| compound | case | functional | net spin on all the C atoms [electrons] | net spin on all the Si atoms [electrons] | net spin on all the Y atoms [electrons] |
|---|---|---|---|---|---|
| 4H-SiC | Y_Si defect, polytype: 4H, site: Si (k), charge: 0, electron spin: 1/2, symmetry: ~Cs | DD-PBE0 on HSE06 geometries | 0.88 | 0.04 | 0.09 |